Computed values

## VRh, (001) film, about 13 Å thick (on the ordered crystal's own axes), with Ir for the outermost Rh
DFT-PBEsol results
⟨dNN⟩: 2.545 Å
thickness between the outermost atoms: 10.67 Å
dNN between a substituted site and the rest of the film: 2.569 Å

## (11-20) CsRbAuCl surface (space group #160), 14.4 Å thick film
hybrid DFT (HSE06) results
theoretical E_gap: 3.14 eV

## ordered Mg0.5Hg0.5S (space group #122), neutral Hg-site vacancy (V_Hg), cell size N_atoms = 40
hybrid DFT (HSE06) results
theoretical widest band gap in the vicinity of the Fermi level: 1.923 eV
theoretical ε(lowest unoccupied) − ε(highest occupied): 0.000 eV
total spin moment per cell: 2 μB
largest atomic spin magnetic moment: 0.291 μB

## Hf4AuGeC2 (space group Amm2)
PET-OMat-S (machine-learned potential) results
atomic volume: 16.3 Å3/atom

## Ta3Zn2N (space group #213)
DFT (r2SCAN) results
E_f: -0.61 eV atom⁻¹

## CrRh7 (space group #225), neutral Rh-site vacancy (V_Rh) (next to 2 Cr and 10 Rh), supercell of 32 atoms, under rhodium-rich conditions
DFT (r2SCAN) results
ΔEf: 1.96 eV

## double perovskite Sr2AlNbO6, Pt on the Nb site (Pt_Nb), 1/4 substitution
DFT-PBEsol results
total spin moment per cell: 0.999 μB
largest atomic spin magnetic moment: 0.351 μB

## As5P (space group Aem2), sheet, 1 layer
PET-MAD-S 1.6+D3(BJ) (machine-learned potential) results
cleavage energy: 0.48 J/m^2